DFT results

With HSE06, we obtain for an Y_Ge center in hexagonal GeO2 (lowest-energy configuration for each charge state) (remark: not checked against measurements) a formation enthalpy change ΔH_f of the defect (q = -1, E_F = E_VBM) at -1.5% hydrostatic volumetric strain of 91 meV, a formation enthalpy change ΔH_f of the defect (q = -1, E_F = E_VBM) at +1.5% hydrostatic volumetric strain of -96 meV, an E_form(ε_biax = -2%) − E_form(ε_biax = 0), (001) plane, q = -1, E_F = E_V of 156 meV, an E_form(ε_biax = +2%) − E_form(ε_biax = 0), (001) plane, q = -1, E_F = E_V of -217 meV, an E_form(ε = -1%) − E_form(ε = 0), uniaxial σ ∥ [100], q = -1, E_F = E_V, lowest-energy orientation of -10 meV and an E_form(ε = +1%) − E_form(ε = 0), uniaxial σ ∥ [100], q = -1, E_F = E_V, lowest-energy orientation of -66 meV. With HSE06, we obtain for a H_i center in wurtzite ZnO (P63mc) (lowest-energy configuration for each charge state) (remark: not checked against measurements) a formation enthalpy change ΔH_f of the defect (q = +1, E_F = E_VBM) at -1.5% hydrostatic volumetric strain of 126 meV, a formation enthalpy change ΔH_f of the defect (q = +1, E_F = E_VBM) at +1.5% hydrostatic volumetric strain of -124 meV, an E_form(ε_biax = -2%) − E_form(ε_biax = 0), (001) plane, q = +1, E_F = E_V of 186 meV, an E_form(ε_biax = +2%) − E_form(ε_biax = 0), (001) plane, q = +1, E_F = E_V of -183 meV, a formation energy change ΔE_form at the VBM for defect charge +1 (uniaxial stress ∥ [100], -1% strain) of 42 meV and a formation energy change ΔE_form at the VBM for defect charge +1 (uniaxial stress ∥ [100], +1% strain) of -10 meV. With HSE06, we obtain for a N_i center in diamond cubic Si (lowest-energy configuration for each charge state) a ΔE^f (q = 0, hydrostatic, ΔV/V_0 = -1.5%) of 40 meV, a ΔE^f (q = 0, hydrostatic, ΔV/V_0 = +1.5%) of -40 meV, a formation energy relative to the unstrained crystal at -2% biaxial strain in the (001) plane, most stable orientation, defect charge 0 of -312 meV, a formation energy relative to the unstrained crystal at +2% biaxial strain in the (001) plane, most stable orientation, defect charge 0 of -252 meV, an E_form(ε = -1%) − E_form(ε = 0), uniaxial σ ∥ [110], q = 0, lowest-energy orientation of -142 meV and an E_form(ε = +1%) − E_form(ε = 0), uniaxial σ ∥ [110], q = 0, lowest-energy orientation of -62 meV. With HSE06, we obtain for a P_Si center in β-Si3N4 (P63/m) (lowest-energy configuration for each charge state) (remark: not checked against measurements) a formation enthalpy change ΔH_f of the defect (q = +1, E_F = E_VBM) at -1.5% hydrostatic volumetric strain of -75 meV, a formation enthalpy change ΔH_f of the defect (q = +1, E_F = E_VBM) at +1.5% hydrostatic volumetric strain of 73 meV, an E_form(ε_biax = -2%) − E_form(ε_biax = 0), (001) plane, q = +1, E_F = E_V of -122 meV, an E_form(ε_biax = +2%) − E_form(ε_biax = 0), (001) plane, q = +1, E_F = E_V of 117 meV, an E_form(ε = -1%) − E_form(ε = 0), uniaxial σ ∥ [100], q = +1, E_F = E_V, lowest-energy orientation of -22 meV and an E_form(ε = +1%) − E_form(ε = 0), uniaxial σ ∥ [100], q = +1, E_F = E_V, lowest-energy orientation of 10 meV. With PBEsol, we obtain for Hf on Ta's site in theta-TaN (P-6m2) (remark: a doubtful electronic state; not checked against measurements) a hydrostatic strain-induced shift in formation energy at ΔV/V = -1.5% of 72 meV, a hydrostatic strain-induced shift in formation energy at ΔV/V = +1.5% of -73 meV, an E_f(ε) − E_f(0) for biaxial strain ε = -2% in the (001) plane of 163 meV, an E_f(ε) − E_f(0) for biaxial strain ε = +2% in the (001) plane of -172 meV, a formation energy relative to the unstrained crystal at -1% strain under [100] uniaxial stress of 33 meV and a formation energy relative to the unstrained crystal at +1% strain under [100] uniaxial stress of -27 meV. Calculations on a Li_In center in cubic InP (F-43m) (lowest-energy configuration for each charge state) with HSE06 yield a formation enthalpy change ΔH_f of the defect (q = -1, E_F = E_VBM) at -1.5% hydrostatic volumetric strain of -40 meV, a formation enthalpy change ΔH_f of the defect (q = -1, E_F = E_VBM) at +1.5% hydrostatic volumetric strain of 26 meV, a formation energy shift for q = -1 at E_F = E_V under +2% in-plane biaxial strain on (001), energetically preferred orientation of -120 meV, an E_form(ε = -1%) − E_form(ε = 0), uniaxial σ ∥ [110], q = -1, E_F = E_V, lowest-energy orientation of -83 meV and an E_form(ε = +1%) − E_form(ε = 0), uniaxial σ ∥ [110], q = -1, E_F = E_V, lowest-energy orientation of -38 meV. Calculations on W on Co's site in B20 CoSi (P213) with PBEsol (remark: not checked against measurements) yield a hydrostatic strain-induced shift in formation energy at ΔV/V = -1.5% of 244 meV, a hydrostatic strain-induced shift in formation energy at ΔV/V = +1.5% of -234 meV, an E_f(ε) − E_f(0) for biaxial strain ε = -2% in the (001) plane of 407 meV, an E_f(ε) − E_f(0) for biaxial strain ε = +2% in the (001) plane of -369 meV, a formation energy relative to the unstrained crystal at -1% strain under [100] uniaxial stress of 71 meV and a formation energy relative to the unstrained crystal at +1% strain under [100] uniaxial stress of -68 meV. With PBEsol, we obtain for Mo on Ti's site in α-Ti (P63/mmc) (remark: this method missed its lab check) a hydrostatic strain-induced shift in formation energy at ΔV/V = -1.5% of -22 meV, a hydrostatic strain-induced shift in formation energy at ΔV/V = +1.5% of 23 meV, an E_f(ε) − E_f(0) for biaxial strain ε = -2% in the (001) plane of -48 meV, an E_f(ε) − E_f(0) for biaxial strain ε = +2% in the (001) plane of -19 meV, a formation energy at -1% strain under [100] uniaxial stress relative to the unstrained crystal, energetically most favourable orientation of -43 meV and a formation energy at +1% strain under [100] uniaxial stress relative to the unstrained crystal, energetically most favourable orientation of -71 meV. Calculations on the (Vac_Ga–Vac_As) defect complex in CuAu-I ordered InGaAs2 (atomically ordered alloy, global-minimum geometry for each charge state q) with HSE06 (remark: not checked against measurements) yield a ΔE^f (q = 0, hydrostatic, ΔV/V_0 = -1.5%) of 5 meV, a ΔE^f (q = 0, hydrostatic, ΔV/V_0 = +1.5%) of -26 meV, a formation energy at -2% (001) biaxial strain relative to the unstrained crystal, q = 0 of -5 meV, a formation energy at +2% (001) biaxial strain relative to the unstrained crystal, q = 0 of -134 meV, a formation enthalpy change of the defect in charge state 0 with uniaxial loading along the tetragonal-cell [100] direction to -1% strain, preferred orientation of -10 meV and a formation enthalpy change of the defect in charge state 0 with uniaxial loading along the tetragonal-cell [100] direction to +1% strain, preferred orientation of -40 meV. Calculations on Ga on Zr's site in rock-salt ZrN (Fm-3m) with PBEsol (remark: not checked against measurements) yield a hydrostatic strain-induced shift in formation energy at ΔV/V = -1.5% of -71 meV, a hydrostatic strain-induced shift in formation energy at ΔV/V = +1.5% of 61 meV, an E_f(ε) − E_f(0) for biaxial strain ε = -2% in the (001) plane of -208 meV, an E_f(ε) − E_f(0) for biaxial strain ε = +2% in the (001) plane of 80 meV, a formation energy relative to the unstrained crystal at -1% strain under [100] uniaxial stress of -39 meV and a formation energy relative to the unstrained crystal at +1% strain under [100] uniaxial stress of 22 meV. Calculations on a Mg_W center in W (Im-3m) with PBEsol (remark: this method missed its lab check) yield a hydrostatic strain-induced shift in formation energy at ΔV/V = -1.5% of 5 meV, a hydrostatic strain-induced shift in formation energy at ΔV/V = +1.5% of -15 meV, an E_f(ε) − E_f(0) for biaxial strain ε = -2% in the (110) plane of -17 meV, an E_f(ε) − E_f(0) for biaxial strain ε = +2% in the (110) plane of -48 meV, a formation energy relative to the unstrained crystal at -1% strain under [100] uniaxial stress of -3 meV and a formation energy relative to the unstrained crystal at +1% strain under [100] uniaxial stress of -9 meV. Calculations on a Ti_Ni center in B2 NiAl (Pm-3m) with PBEsol (remark: not checked against measurements) yield a hydrostatic strain-induced shift in formation energy at ΔV/V = -1.5% of 151 meV, a hydrostatic strain-induced shift in formation energy at ΔV/V = +1.5% of -147 meV, an E_f(ε) − E_f(0) for biaxial strain ε = -2% in the (001) plane of 54 meV, an E_f(ε) − E_f(0) for biaxial strain ε = +2% in the (001) plane of -219 meV, a formation energy relative to the unstrained crystal at -1% strain under [100] uniaxial stress of 12 meV and a formation energy relative to the unstrained crystal at +1% strain under [100] uniaxial stress of -29 meV. Calculations on the (Vac_O–B_Si) defect complex in HfSiO4 (I41/amd) (lowest-energy configuration for each charge state) with HSE06 (remark: the supercell may bias an open shell's anisotropy; not checked against measurements) yield a formation enthalpy change ΔH_f of the defect (q = +2, E_F = E_VBM) at -1.5% hydrostatic volumetric strain of -34 meV, a formation enthalpy change ΔH_f of the defect (q = +2, E_F = E_VBM) at +1.5% hydrostatic volumetric strain of 11 meV, an E_form(ε_biax = -2%) − E_form(ε_biax = 0), (001) plane, q = +2, E_F = E_V of -68 meV, an E_form(ε_biax = +2%) − E_form(ε_biax = 0), (001) plane, q = +2, E_F = E_V of -28 meV, an E_form(ε = -1%) − E_form(ε = 0), uniaxial σ ∥ [100], q = +2, E_F = E_V, lowest-energy orientation of -76 meV and an E_form(ε = +1%) − E_form(ε = 0), uniaxial σ ∥ [100], q = +2, E_F = E_V, lowest-energy orientation of -79 meV. With HSE06, we obtain for C on N's site next to a vacancy of N in wurtzite AlN (P63mc) (in its lowest form at each charge) (remark: not checked against measurements) a ΔE^f (q = 0, hydrostatic, ΔV/V_0 = -1.5%) of 49 meV, a ΔE^f (q = 0, hydrostatic, ΔV/V_0 = +1.5%) of -60 meV, a formation energy at -2% (001) biaxial strain relative to the unstrained crystal, q = 0 of 125 meV, a formation energy at +2% (001) biaxial strain relative to the unstrained crystal, q = 0 of -219 meV, an E_form(ε = -1%) − E_form(ε = 0), uniaxial σ ∥ [100], q = 0, lowest-energy orientation of 18 meV and an E_form(ε = +1%) − E_form(ε = 0), uniaxial σ ∥ [100], q = 0, lowest-energy orientation of -39 meV. With HSE06, we obtain for O on C's site next to a vacancy of C in 4H-SiC (P63mc) (in its lowest form at each charge) (remark: not checked against measurements) a formation enthalpy change ΔH_f of the defect (q = +2, E_F = E_VBM) at -1.5% hydrostatic volumetric strain of -43 meV, a formation enthalpy change ΔH_f of the defect (q = +2, E_F = E_VBM) at +1.5% hydrostatic volumetric strain of 31 meV, an E_form(ε_biax = -2%) − E_form(ε_biax = 0), (001) plane, q = +2, E_F = E_V of -561 meV, an E_form(ε_biax = +2%) − E_form(ε_biax = 0), (001) plane, q = +2, E_F = E_V of 699 meV, an E_form(ε = -1%) − E_form(ε = 0), uniaxial σ ∥ [100], q = +2, E_F = E_V, lowest-energy orientation of -21 meV and an E_form(ε = +1%) − E_form(ε = 0), uniaxial σ ∥ [100], q = +2, E_F = E_V, lowest-energy orientation of 137 meV. With PBEsol, we obtain for an Al_Pt center in face-centered cubic Pt (remark: this method missed its lab check) a hydrostatic strain-induced shift in formation energy at ΔV/V = -1.5% of -48 meV, a hydrostatic strain-induced shift in formation energy at ΔV/V = +1.5% of 42 meV, an E_f(ε) − E_f(0) for biaxial strain ε = -2% in the (111) plane of -38 meV, an E_f(ε) − E_f(0) for biaxial strain ε = +2% in the (111) plane of 63 meV, a formation energy relative to the unstrained crystal at -1% strain under [100] uniaxial stress of -5 meV and a formation energy relative to the unstrained crystal at +1% strain under [100] uniaxial stress of 5 meV. With HSE06, we obtain for a Sb_Si center in Si2N2O (Cmc21) (lowest-energy configuration for each charge state) (remark: the supercell may bias an open shell's anisotropy; not checked against measurements) a ΔE^f (q = 0, hydrostatic, ΔV/V_0 = -1.5%) of 140 meV, a ΔE^f (q = 0, hydrostatic, ΔV/V_0 = +1.5%) of -151 meV, a formation energy at -2% (001) biaxial strain relative to the unstrained crystal, q = 0 of 336 meV, a formation energy at +2% (001) biaxial strain relative to the unstrained crystal, q = 0 of -427 meV, a ΔE^f (q = 0, σ ∥ [100], ε = -1%) of 107 meV and a ΔE^f (q = 0, σ ∥ [100], ε = +1%) of -116 meV. Calculations on the (Vac_Si–P_Ge) defect complex in zinc-blende SiGe (F-43m) (atomically ordered alloy, global-minimum geometry for each charge state q) with HSE06 (remark: not checked against measurements) yield a ΔE^f (q = 0, hydrostatic, ΔV/V_0 = -1.5%) of -156 meV, a ΔE^f (q = 0, hydrostatic, ΔV/V_0 = +1.5%) of 131 meV, a formation energy relative to the unstrained crystal at -2% biaxial strain in the (001) plane, most stable orientation, defect charge 0 of -517 meV, a formation energy relative to the unstrained crystal at +2% biaxial strain in the (001) plane, most stable orientation, defect charge 0 of 95 meV, an E_form(ε = -1%) − E_form(ε = 0), uniaxial σ ∥ [110], q = 0, lowest-energy orientation of -215 meV and an E_form(ε = +1%) − E_form(ε = 0), uniaxial σ ∥ [110], q = 0, lowest-energy orientation of -10 meV. With HSE06, we obtain for Cl on O's site next to interstitial H in Cu2O (Pn-3m) (in its lowest form at each charge) (remark: the supercell may bias an open shell's anisotropy; not checked against measurements) a formation enthalpy change ΔH_f of the defect (q = +1, E_F = E_VBM) at -1.5% hydrostatic volumetric strain of 112 meV, a formation enthalpy change ΔH_f of the defect (q = +1, E_F = E_VBM) at +1.5% hydrostatic volumetric strain of -124 meV, a formation energy shift for q = +1 at E_F = E_V under -2% in-plane biaxial strain on (001), energetically preferred orientation of 73 meV, a formation energy shift for q = +1 at E_F = E_V under +2% in-plane biaxial strain on (001), energetically preferred orientation of 32 meV, an E_form(ε = -1%) − E_form(ε = 0), uniaxial σ ∥ [110], q = +1, E_F = E_V, lowest-energy orientation of 4 meV and an E_form(ε = +1%) − E_form(ε = 0), uniaxial σ ∥ [110], q = +1, E_F = E_V, lowest-energy orientation of -24 meV. Calculations on an Al_La center in hexagonal La2O3 (P-3m1) (lowest-energy configuration for each charge state) with HSE06 (remark: not checked against measurements) yield a ΔE^f (q = 0, hydrostatic, ΔV/V_0 = -1.5%) of -43 meV, a ΔE^f (q = 0, hydrostatic, ΔV/V_0 = +1.5%) of 20 meV, a formation energy at -2% (001) biaxial strain relative to the unstrained crystal, q = 0 of -514 meV, a formation energy at +2% (001) biaxial strain relative to the unstrained crystal, q = 0 of 338 meV, an E_form(ε = -1%) − E_form(ε = 0), uniaxial σ ∥ [100], q = 0, lowest-energy orientation of -41 meV and an E_form(ε = +1%) − E_form(ε = 0), uniaxial σ ∥ [100], q = 0, lowest-energy orientation of 31 meV. With HSE06, we obtain for an Au_i center in baddeleyite-type HfO2 (lowest-energy configuration for each charge state) (remark: a doubtful state; not checked against measurements) a formation enthalpy change ΔH_f of the defect (q = -1, E_F = E_VBM) at -1.5% hydrostatic volumetric strain of 254 meV, a formation enthalpy change ΔH_f of the defect (q = -1, E_F = E_VBM) at +1.5% hydrostatic volumetric strain of -224 meV, an E_form(ε_biax = -2%) − E_form(ε_biax = 0), (001) plane, q = -1, E_F = E_V of 488 meV, an E_form(ε_biax = +2%) − E_form(ε_biax = 0), (001) plane, q = -1, E_F = E_V of -383 meV, a formation energy change ΔE_form at the VBM for defect charge -1 (uniaxial stress ∥ [100], -1% strain) of 75 meV and a formation energy change ΔE_form at the VBM for defect charge -1 (uniaxial stress ∥ [100], +1% strain) of -70 meV. With HSE06, we obtain for a vacancy of C in C (Fd-3m) (in its lowest form at each charge) a formation enthalpy change ΔH_f of the defect (q = -1, E_F = E_VBM) at -1.5% hydrostatic volumetric strain of 23 meV, a formation enthalpy change ΔH_f of the defect (q = -1, E_F = E_VBM) at +1.5% hydrostatic volumetric strain of -34 meV, a formation energy shift for q = -1 at E_F = E_V under -2% in-plane biaxial strain on (001), energetically preferred orientation of -142 meV, a formation energy shift for q = -1 at E_F = E_V under +2% in-plane biaxial strain on (001), energetically preferred orientation of -381 meV, an E_form(ε = -1%) − E_form(ε = 0), uniaxial σ ∥ [110], q = -1, E_F = E_V, lowest-energy orientation of -44 meV and an E_form(ε = +1%) − E_form(ε = 0), uniaxial σ ∥ [110], q = -1, E_F = E_V, lowest-energy orientation of -87 meV. Calculations on interstitial H next to interstitial H in cubic Y2O3 (Ia-3) (in its lowest form at each charge) with HSE06 (remark: the pair may not be bound; not checked against measurements) yield a formation enthalpy change ΔH_f of the defect (q = +2, E_F = E_VBM) at -1.5% hydrostatic volumetric strain of 82 meV, a formation enthalpy change ΔH_f of the defect (q = +2, E_F = E_VBM) at +1.5% hydrostatic volumetric strain of -85 meV, a formation energy shift for q = +2 at E_F = E_V under -2% in-plane biaxial strain on (001), energetically preferred orientation of 122 meV, a formation energy shift for q = +2 at E_F = E_V under +2% in-plane biaxial strain on (001), energetically preferred orientation of -92 meV, an E_form(ε = -1%) − E_form(ε = 0), uniaxial σ ∥ [110], q = +2, E_F = E_V, lowest-energy orientation of 20 meV and an E_form(ε = +1%) − E_form(ε = 0), uniaxial σ ∥ [110], q = +2, E_F = E_V, lowest-energy orientation of -44 meV. Calculations on a Co_Nb center in body-centered cubic Nb with PBEsol (remark: this method makes the host too soft in shear; this method missed its lab check) yield a hydrostatic strain-induced shift in formation energy at ΔV/V = -1.5% of -141 meV and a hydrostatic strain-induced shift in formation energy at ΔV/V = +1.5% of 136 meV. Calculations on an Y_Si center in low quartz (SiO2) (lowest-energy configuration for each charge state) with HSE06 (remark: not checked against measurements) yield a formation enthalpy change ΔH_f of the defect (q = -1, E_F = E_VBM) at -1.5% hydrostatic volumetric strain of 99 meV, a formation enthalpy change ΔH_f of the defect (q = -1, E_F = E_VBM) at +1.5% hydrostatic volumetric strain of -97 meV, an E_form(ε_biax = -2%) − E_form(ε_biax = 0), (001) plane, q = -1, E_F = E_V of 260 meV, an E_form(ε_biax = +2%) − E_form(ε_biax = 0), (001) plane, q = -1, E_F = E_V of -266 meV, an E_form(ε = -1%) − E_form(ε = 0), uniaxial σ ∥ [100], q = -1, E_F = E_V, lowest-energy orientation of -15 meV and an E_form(ε = +1%) − E_form(ε = 0), uniaxial σ ∥ [100], q = -1, E_F = E_V, lowest-energy orientation of -116 meV. Calculations on a Ti_Rh center in fcc Rh with PBEsol (remark: this method missed its lab check) yield a hydrostatic strain-induced shift in formation energy at ΔV/V = -1.5% of 28 meV, a hydrostatic strain-induced shift in formation energy at ΔV/V = +1.5% of -29 meV, an E_f(ε) − E_f(0) for biaxial strain ε = -2% in the (111) plane of 47 meV, an E_f(ε) − E_f(0) for biaxial strain ε = +2% in the (111) plane of -64 meV, a formation energy relative to the unstrained crystal at -1% strain under [100] uniaxial stress of 5 meV and a formation energy relative to the unstrained crystal at +1% strain under [100] uniaxial stress of -9 meV. With RPBE, we obtain for a Mo_Ni center in fcc Ni (remark: this method missed its lab check) a hydrostatic strain-induced shift in formation energy at ΔV/V = -1.5% of 75 meV, a hydrostatic strain-induced shift in formation energy at ΔV/V = +1.5% of -70 meV, an E_f(ε) − E_f(0) for biaxial strain ε = -2% in the (111) plane of 150 meV, an E_f(ε) − E_f(0) for biaxial strain ε = +2% in the (111) plane of -124 meV, a formation energy relative to the unstrained crystal at -1% strain under [100] uniaxial stress of 14 meV and a formation energy relative to the unstrained crystal at +1% strain under [100] uniaxial stress of -14 meV. Calculations on a Sb_Ge center in diamond-cubic Ge (Fd-3m) (lowest-energy configuration for each charge state) with HSE06 yield a formation enthalpy change ΔH_f of the defect (q = +1, E_F = E_VBM) at -1.5% hydrostatic volumetric strain of 85 meV, a formation enthalpy change ΔH_f of the defect (q = +1, E_F = E_VBM) at +1.5% hydrostatic volumetric strain of -82 meV, an E_form(ε_biax = -2%) − E_form(ε_biax = 0), (001) plane, q = +1, E_F = E_V of 248 meV, an E_form(ε_biax = +2%) − E_form(ε_biax = 0), (001) plane, q = +1, E_F = E_V of 36 meV, a formation energy change ΔE_form at the VBM for defect charge +1 (uniaxial stress ∥ [110], -1% strain) of 104 meV and a formation energy change ΔE_form at the VBM for defect charge +1 (uniaxial stress ∥ [110], +1% strain) of 8 meV. Calculations on a Re_Al center in B2 RuAl with PBEsol (remark: not checked against measurements) yield a hydrostatic strain-induced shift in formation energy at ΔV/V = -1.5% of 48 meV, a hydrostatic strain-induced shift in formation energy at ΔV/V = +1.5% of -41 meV, an E_f(ε) − E_f(0) for biaxial strain ε = -2% in the (001) plane of 83 meV, an E_f(ε) − E_f(0) for biaxial strain ε = +2% in the (001) plane of -35 meV, a formation energy relative to the unstrained crystal at -1% strain under [100] uniaxial stress of 12 meV and a formation energy relative to the unstrained crystal at +1% strain under [100] uniaxial stress of -9 meV. With HSE06, we obtain for a vacancy of O in InGaZnO4 (P2/m) (with its cations ordered, in its lowest form at each charge) (remark: not checked against measurements) a formation enthalpy change ΔH_f of the defect (q = +2, E_F = E_VBM) at -1.5% hydrostatic volumetric strain of 134 meV, a formation enthalpy change ΔH_f of the defect (q = +2, E_F = E_VBM) at +1.5% hydrostatic volumetric strain of -164 meV, an E_form(ε_biax = -2%) − E_form(ε_biax = 0), (001) plane, q = +2, E_F = E_V of -294 meV, an E_form(ε_biax = +2%) − E_form(ε_biax = 0), (001) plane, q = +2, E_F = E_V of 173 meV, a formation energy change ΔE_form at the VBM for defect charge +2 (uniaxial stress ∥ [100], -1% strain) of -7 meV and a formation energy change ΔE_form at the VBM for defect charge +2 (uniaxial stress ∥ [100], +1% strain) of 4 meV. With HSE06, we obtain for a N_O center in cubic Sc2O3 (lowest-energy configuration for each charge state) (remark: the supercell may bias an open shell's anisotropy; not checked against measurements) a formation enthalpy change ΔH_f of the defect (q = +2, E_F = E_VBM) at -1.5% hydrostatic volumetric strain of 94 meV, a formation enthalpy change ΔH_f of the defect (q = +2, E_F = E_VBM) at +1.5% hydrostatic volumetric strain of -96 meV, a formation energy shift for q = +2 at E_F = E_V under -2% in-plane biaxial strain on (001), energetically preferred orientation of 8 meV, a formation energy shift for q = +2 at E_F = E_V under +2% in-plane biaxial strain on (001), energetically preferred orientation of -108 meV, an E_form(ε = -1%) − E_form(ε = 0), uniaxial σ ∥ [110], q = +2, E_F = E_V, lowest-energy orientation of -27 meV and an E_form(ε = +1%) − E_form(ε = 0), uniaxial σ ∥ [110], q = +2, E_F = E_V, lowest-energy orientation of -32 meV. Calculations on F on N's site next to P on N's site in wurtzite GaN (P63mc) (in its lowest form at each charge) with HSE06 (remark: not checked against measurements) yield a ΔE^f (q = 0, hydrostatic, ΔV/V_0 = -1.5%) of 372 meV, a ΔE^f (q = 0, hydrostatic, ΔV/V_0 = +1.5%) of -366 meV, a formation energy at -2% (001) biaxial strain relative to the unstrained crystal, q = 0 of 559 meV, a formation energy at +2% (001) biaxial strain relative to the unstrained crystal, q = 0 of -622 meV, an E_form(ε = -1%) − E_form(ε = 0), uniaxial σ ∥ [100], q = 0, lowest-energy orientation of -7 meV and an E_form(ε = +1%) − E_form(ε = 0), uniaxial σ ∥ [100], q = 0, lowest-energy orientation of -172 meV.